Simulation summary

crystal & space group & system & functional & calculated bandgap [eV] \\
\hline
AgAu$_{2}$RhMg$_{4}$ (11$\bar{2}$0) surface & R$\bar{3}$m, rhombohedral & thickness t = 11.3 Å & PBEsol & 0.0 \\